r²SCAN run on RuNaO2 (No. 12) finished: spin polarisation of current = -100 %